Calculations on Mg2 Pb3 S2 Se3 (Imm2) with TASK yield a hole mass (harmonic mean over directions) of 0.333 m_e.

Calculations on Cs2 H5 N1 (Cm) with PBEsol yield a hole mass (harmonic mean over directions) of 1.105 m_e, a shear modulus (Hill average) of 3.99 GPa, a Young's modulus (Hill average) of 10.53 GPa, a Poisson's ratio (Hill average) of 0.318 and a longitudinal speed of sound in a polycrystal of 2.218 km/s.

With SOGGA, we obtain for ordered Ca2NCl0.5I0.5 (R-3m) a hole mass (harmonic mean over directions) of 0.552 m_e.

Calculations on Ba2 Na1 O12 Sr2 Ta3 (Fmmm) with PBEsol (remark: doubtful) yield a hole mass (harmonic mean over directions) of 1.072 m_e.